compound, case, method, remark, result
the gas-phase reaction SiCl3(OiPr) → SiCl3(OH) + propene, -, PBE0-D3(BJ), not checked against measurements, ΔrH(298 K) 76.6 kJ/mol; ΔS_rxn at 298 K and 1 bar 184 J/(mol K)
gas-phase proton-transfer reaction ZrCl₄ + HCOOH → Zr(HCOO)Cl₃ + HCl, -, CCSD(T)//ωB97X-D3(BJ), the same calculation in ωB97M-V missed its lab check on transition metals' reaction enthalpies, reaction enthalpy ΔH_r (298 K) -6.7 kJ/mol
gas-phase reaction GeH3(OiPr) → GeH4 + Me2CO, -, PBE0-D3(BJ), not checked against measurements, ΔrH(298 K) 65.7 kJ/mol; ΔS_rxn at 298 K and 1 bar 145 J/(mol K)
gas-phase protolysis CuCl + (CH3)3CNH2 → Cu((CH3)3CNH) + HCl, -, CCSD(T)//ωB97X-D3(BJ), the same calculation in ωB97M-V missed its lab check on transition metals' reaction enthalpies, reaction enthalpy ΔH_r (298 K) 124.8 kJ/mol
oxidative addition Pt(CH₂CHCH₂)₂(g) + Si₂H₆(g) → Pt(CH₂CHCH₂)₂(SiH₃)₂(g), -, r2SCAN-D4//ωB97X-D3(BJ), the same calculation in ωB97M-V missed its lab check on transition metals' reaction enthalpies, reaction enthalpy ΔH_r (298 K) -75.7 kJ/mol
gas-phase reaction Ni(CH2CHCH2)2 → Ni + CH2CHCH2CH2CHCH2, -, ωB97M(2)//PBE0-D3(BJ), not checked against measurements; far from the other functionals; a ground state's spin is unsure, "heat of reaction, ΔH, at 298 K 421.6 kJ/mol"
the gas-phase ligand exchange Ni(acac)2 + AlH3 → NiH(acac) + AlH2(acac), acac: acetylacetonate, PW6B95-D3(BJ)//ωB97X-D3(BJ), not checked against measurements; a ground state's spin is unsure, reaction enthalpy ΔH_r (298 K) -89.5 kJ/mol
ligand-exchange pathway from SiCl(CH₃)₃ + AlCl₃ to SiCl₂(CH₃)₂ + Al(CH₃)Cl₂ in the gas phase, -, r2SCAN-D4//ωB97X-D3(BJ), not checked against measurements, reaction enthalpy ΔH_r (298 K) 39.6 kJ/mol
gas-phase reaction Ti(NHMe)4 → TiH(NHMe)3 + HN=CH2, -, r2SCAN-D4//PBE0-D3(BJ), not checked against measurements, ΔrH(298 K) 211.3 kJ/mol
ligand-exchange pathway from MoCl₄ + Si₂H₆ to MoHCl₃ + SiH₃SiH₂Cl in the gas phase, -, r2SCAN-D4//ωB97X-D3(BJ), not checked against measurements, reaction enthalpy ΔH_r (298 K) 28.1 kJ/mol
the gas-phase silylation SiHCl3 + Si2Cl6 → SiHCl2SiCl3 + SiCl4, -, ωB97M-V//ωB97X-D3(BJ), not checked against measurements, reaction enthalpy ΔH_r (298 K) 7.8 kJ/mol; reaction Gibbs energy Δ_rG at 100 °C and 1 bar 5.9 kJ/mol; reaction Gibbs energy Δ_rG at 200 °C and 1 bar 5.3 kJ/mol; reaction Gibbs energy Δ_rG at 300 °C and 1 bar 4.7 kJ/mol; reaction Gibbs energy Δ_rG at 400 °C and 1 bar 4.0 kJ/mol
the gas-phase reaction B(NHtBu)3 → B(NH2)(NHtBu)2 + Me2C=CH2, -, CCSD(T)//PBE0-D3(BJ), not checked against measurements, ΔrH(298 K) 57.0 kJ/mol